{"compound": "fcc Al(111) on monoclinic MgWO4(010)", "method": "r²SCAN+rVV10 with HSE06 band edges", "remark": "this method failed a lab check: a barrier's change between two metals on one substrate", "electron Schottky barrier [eV]": 0.356, "hole Schottky barrier [eV]": 4.46}
{"compound": "film of orthorhombic GeSe(100) on tetragonal Ag4SiO4(101)", "method": "r²SCAN+rVV10", "work of interfacial separation [J/m2]": 0.991, "shortest distance across the interface [Å]": 1.92, "interface dipole barrier [eV]": -0.185}
{"compound": "O10Si2Zn5", "space_group": "C222_1", "method": "TASK", "calculated min. direct gap minus Eg (TASK mGGA) [eV]": 0.04}
{"compound": "cubic ZnS(110)/orthorhombic Sb2S3(100) stack", "method": "r²SCAN+rVV10 with HSE06 band edges", "valence band offset ΔEv (positive if lower in Sb2S3) [eV]": -0.294, "conduction band offset ΔEc (positive if lower in Sb2S3) [eV]": 1.33}
{"compound": "film of orthorhombic BiTi8O7(010) on orthorhombic PbCl2(001)", "method": "r²SCAN+rVV10", "shortest distance across the interface [Å]": 2.57, "interface dipole barrier [eV]": -0.518}
{"compound": "O12PbTa2TiY2", "space_group": "P-1", "system": "partner: Ag(111)", "method": "DFT-r2SCAN", "work of adhesion Wad on Ag(111) (r2SCAN) [J/m2]": 1.04}
{"compound": "a-HfO2–Sc interface", "method": "DFT-r2SCAN", "remark": "a learned potential made the glass; this method failed a lab check: effective work function on HfO₂", "Φm,eff [eV]": 3.38}
{"compound": "cubic NaBr(100)/rhombohedral Tl2O(0001) stack", "method": "r²SCAN+rVV10 with HSE06 band edges", "valence band offset ΔEv (positive if lower in Tl2O) [eV]": -1.82, "conduction band offset ΔEc (positive if lower in Tl2O) [eV]": 2.55}
{"compound": "calcium hafnium nitride (CaHf3N4)", "space_group": "R-3m", "system": "partner: MgO(001)", "method": "r²SCAN+rVV10", "interfacial adhesion work with MgO(001) computed using r2SCAN+rVV10 [J/m2]": 0.65, "ratio of work of adhesion to work of cohesion for the interface with MgO(001) (DFT, r2SCAN+rVV10)": 0.19, "r2SCAN+rVV10 interface energy with MgO(001) [J/m2]": 2.30}
{"compound": "film of tetragonal Zn3P2(001) on rhombohedral NaErS2(10-14)", "method": "r²SCAN+rVV10", "work of interfacial separation [J/m2]": 0.811, "shortest distance across the interface [Å]": 2.34, "interface dipole barrier [eV]": 1.34}
{"compound": "film of cubic ZnSe(110) on cubic RbBr(110)", "method": "r²SCAN+rVV10", "work of interfacial separation [J/m2]": 0.258, "shortest distance across the interface [Å]": 2.55, "interface dipole barrier [eV]": 1.56}
{"compound": "Fm-3m Au(111) on P63mc ZnO(11-20)", "experimental value": "Au on ZnO: Schottky barrier for electrons 0.66 eV (chemically cleaned, I-V)", "method": "r²SCAN+rVV10 with HSE06 band edges", "remark": "this method failed a lab check: a barrier's change between two metals on one substrate", "electron Schottky barrier [eV]": 0.594, "hole Schottky barrier [eV]": 1.93}
{"compound": "4H-SiC covered by a-Al0.9Zr0.1O0.94N0.4", "method": "DFT-r2SCAN", "remark": "a learned potential made the glass", "mass density of the insulator [g/cm³]": 3.29, "ion-clamped dielectric constant of the insulator": 3.46}
{"compound": "rhombohedral MoB2(10-14) on perovskite LaRhO3(001)", "method": "r²SCAN+rVV10 with HSE06 band edges", "remark": "this method failed a lab check: a barrier's change between two metals on one substrate", "electron Schottky barrier [eV]": 0.850, "hole Schottky barrier [eV]": 1.30}
{"compound": "film of cubic TiN(100) on tetragonal Sr3Ti2O7(001)", "method": "r²SCAN+rVV10", "remark": "this method failed a lab check: work of separation", "work of interfacial separation [J/m2]": 0.845}
{"compound": "scheelite-type HfGeO4(001)/hexagonal CdS(11-20) stack", "method": "r²SCAN+rVV10 with HSE06 band edges", "valence band offset ΔEv (positive if lower in CdS) [eV]": -2.02, "conduction band offset ΔEc (positive if lower in CdS) [eV]": 2.03}
{"compound": "film of cubic BaF2(110) on monoclinic LaTaO4(001)", "method": "r²SCAN+rVV10", "work of interfacial separation [J/m2]": 0.839, "shortest distance across the interface [Å]": 2.09, "interface dipole barrier [eV]": -1.76}
{"compound": "orthorhombic CaTiO3(001)/trigonal Si3N4(10-10) stack", "method": "r²SCAN+rVV10 with HSE06 band edges", "valence band offset ΔEv (positive if lower in Si3N4) [eV]": -2.17, "conduction band offset ΔEc (positive if lower in Si3N4) [eV]": -4.39}
{"compound": "4H-SiC covered by a-Ga2O3", "experimental value": "the interface of SiC with Ga2O3 (amorphous): conduction band offset 0.89 eV (SiC's edge is the higher, amorphous Ga2O3 with 6H-SiC, by PVD, XPS Kraut method)", "method": "r²SCAN with hybrid band edges", "remark": "a learned potential made the glass; this method failed a lab check: barrier for electrons", "conduction band discontinuity (Ga2O3 relative to 4H-SiC) [eV]": -1.01}
{"compound": "InxGa1−xAs (x = 0.6875)/In0.1875Al0.8125As0.625Sb0.375 heterojunction grown on InP(001)", "method": "HSE06+SOC", "conduction band offset ΔEc (positive if lower in In0.6875Ga0.3125As) [eV]": 1.09, "valence band offset ΔEv (positive if lower in In0.1875Al0.8125As0.625Sb0.375) [eV]": 0.0226, "calculated band gap of In0.6875Ga0.3125As [eV]": 0.477, "calculated band gap of In0.1875Al0.8125As0.625Sb0.375 [eV]": 1.59}
{"compound": "film of cubic TbHg(110) on monoclinic BaBiO3(111)", "method": "r²SCAN+rVV10", "shortest distance across the interface [Å]": 2.12, "interface dipole barrier [eV]": -0.500}
{"compound": "R-3m Bi2Se3(0001) on Imma MgB7(001)", "method": "r²SCAN+rVV10 with HSE06 band edges", "valence band offset ΔEv (positive if lower in MgB7) [eV]": 0.224, "conduction band offset ΔEc (positive if lower in MgB7) [eV]": -1.71}
{"compound": "fluorite CaF2(111)/tetragonal AgAuF4(112) stack", "method": "r²SCAN+rVV10 with HSE06 band edges", "valence band offset ΔEv (positive if lower in AgAuF4) [eV]": -2.32, "conduction band offset ΔEc (positive if lower in AgAuF4) [eV]": 4.87}
{"compound": "film of β-PbF2(111) on cubic Cs2PtCl6(111)", "method": "r²SCAN+rVV10", "work of interfacial separation [J/m2]": 0.299, "shortest distance across the interface [Å]": 2.81, "interface dipole barrier [eV]": 0.406}
{"compound": "film of cubic MgAl2O4(110) on cubic ZnGa2O4(110)", "method": "r²SCAN+rVV10", "work of interfacial separation [J/m2]": 4.19, "shortest distance across the interface [Å]": 1.92, "interface dipole barrier [eV]": -0.888}
{"compound": "tetragonal InGaP2(100) [zincblende (110)]/tetragonal CuGaSe2(110) stack", "method": "r²SCAN+rVV10 with HSE06 band edges", "valence band offset ΔEv (positive if lower in CuGaSe2) [eV]": -0.0477, "conduction band offset ΔEc (positive if lower in CuGaSe2) [eV]": 0.369}
{"compound": "F-43m InP(110) on I-42d CuInSe2(110)", "method": "r²SCAN+rVV10", "work of interfacial separation [J/m2]": 1.39, "shortest distance across the interface [Å]": 2.22, "interface dipole barrier [eV]": -0.166}
{"compound": "film of cubic Li2S(111) on cubic GaAs(111)A, lattice match 3", "method": "r²SCAN+rVV10", "work of interfacial separation [J/m2]": 0.770, "shortest distance across the interface [Å]": 2.51, "interface dipole barrier [eV]": -1.62}
{"compound": "film of orthorhombic YCuS2(100) on cubic GaAs(100)", "method": "r²SCAN+rVV10", "work of interfacial separation [J/m2]": 0.638, "shortest distance across the interface [Å]": 2.49, "interface dipole barrier [eV]": -0.168}
{"compound": "Ga2GeP4Zn", "space_group": "P-42m", "system": "(100) face", "method": "DFT-r2SCAN", "surface formation energy [J/m2]": 1.17}
{"compound": "Cmcm ScGe(010) on Fm-3m Ni(100)", "method": "r²SCAN+rVV10", "work of interfacial separation [J/m2]": 3.33, "shortest distance across the interface [Å]": 2.37, "work function difference (ScGe minus Ni) [eV]": -2.08}
{"compound": "film of hexagonal Hf(10-10) on δ-NbN(100)", "method": "r²SCAN+rVV10", "work of interfacial separation [J/m2]": 3.84, "shortest distance across the interface [Å]": 2.11, "work function difference (Hf minus NbN) [eV]": 0.759}